- bare amorphous InGaZnO4, surface Ga atom (bonded to 4 O, and to N of the adsorbate; 2.0 Å below the adsorbate-free surface's top heavy atom) beside intact adsorbed Zr(NMe2)4, coverage 0.86 per nm²: r²SCAN ΔSCF on r²SCAN+rVV10 geometries (remark: its lab check passed, but had no case like this; one small patch, and a learned potential made the glass; partly dissociated, with a bond stretched by over 18%) core-level Ga 2p3/2 binding-energy shift (relative to the substrate's own line) 0.01 eV, initial-state part of the Ga 2p3/2 shift (relative to the substrate's own line) -0.06 eV, final-state (screening) part of the Ga 2p3/2 shift (relative to the substrate's own line) 0.07 eV